Computed values

melt-quenched amorphous InGaZnO4 (quench rate 3 K/ps), O atom (neighbours Zn at 2.10 Å (which has 4 O), In at 2.15 Å (6 O), In at 2.18 Å (6 O), In at 2.32 Å (6 O); 2.55 Å from the defect) at interstitial H (charge -1; as H on metal; nearest metals Zn at 1.8 Å, In at 2.0 Å, Zn at 2.1 Å, Ga at 3.1 Å and Ga at 3.4 Å)
functional: r2SCAN
remark: not checked against measurements; a learned potential made the glass; usually not the lowest form at this charge; includes a lasting rearrangement of the glass; without the cell's charged background, about 0.2 eV higher per unit of positive charge; with the core hole its sign may differ
O 1s BE shift (initial state only) vs. mean O BE of the defect-free film: -0.44 eV
initial-state O 1s core-level binding energy shift relative to the same atom in the defect-free structure: -0.59 eV